First-principles data

## C2H4B7N7 (space group Pm, #6)
DD-RSH-CAM results
computed energy by which the lowest direct gap exceeds the band gap with the DD-RSH-CAM functional: 0.29 eV

## MgSn(PO4)2 (space group C2/m, #12)
DD-RSH-CAM with spin-orbit coupling results
computed energy by which the lowest direct gap exceeds the band gap with the DD-RSH-CAM functional: 0.07 eV

## MgAl3ON3 (space group Pmn21)
DD-RSH-CAM results
computed energy by which the lowest direct gap exceeds the band gap with the DD-RSH-CAM functional: 0.00 eV

## Ti3SeS5 (space group Pmn21, #31)
DD-RSH-CAM with spin-orbit coupling results
computed energy by which the lowest direct gap exceeds the band gap with the DD-RSH-CAM functional: 0.20 eV